Calculated properties

Al2GeO5 [Cmcm] was studied in r2SCAN, where its quadrupole coupling size (Ge) equals 24.7 MHz and its highest NQR line (Ge) equals 4.05 MHz.

Within r2SCAN, orthorhombic Nb2CoSi2 [#71] is found to have a quadrupole coupling size (Co) of 41.2 MHz, a highest NQR line (Co) of 8.76 MHz, a field gradient Vzz (Si) of 3.00 ×10²¹ V/m² and a field gradient's asymmetry (Si) of 0.50.

tetragonal NbOF3 (niobium oxide trifluoride) [#113] was studied in r2SCAN+rVV10, where its quadrupole coupling size (O) equals 0.842 MHz and its highest NQR line (O) equals 0.236 MHz.

Within r2SCAN+U, CaLaFeO4 [I4mm] is found to have a quadrupole coupling size (La) of 74.3 MHz, a highest NQR line (La) of 15.9 MHz, a field gradient Vzz (Fe) of 6.34 ×10²¹ V/m² and a field gradient's asymmetry (Fe) of 0.00.